Calculated properties

* clean (0001) surface of ruthenium in comparison with amorphous HfO2 bearing 6.7 OH per square nanometer, initial uptake of tetrakis(dimethylamido)hafnium after the inhibitor 1,3-dimethylimidazol-2-ylidene (100 Pa; a layer with a one-molecule gap in each cell wherever it stays), at 10 Pa precursor: transition-state theory on optB88-vdW//r2SCAN+rVV10 (no better than guessing on published processes) (remark: r2SCAN+rVV10 missed its lab check on sticking probabilities; first steps on ideal surfaces, not a film's selectivity; one patch of a glass that a learned potential made; this approach missed its lab check on selectivity; uptake on Ru(0001) is rough) log10 uptake rate on Ru(0001) minus log10 uptake rate on HfO2 at 150 °C -12.5, log10 uptake rate on Ru(0001) minus log10 uptake rate on HfO2 at 250 °C -12.1, log10 uptake rate on Ru(0001) minus log10 uptake rate on HfO2 at 350 °C -11.8